At the r²SCAN level, diffusion of the interstitial B along the (112)[1-10] symmetric tilt grain boundary in θ-CuAl2 (remark: not checked against measurements) shows a segregation energy referenced to the identical defect in bulk CuAl2 (negative values favor segregation) of 0.00 eV.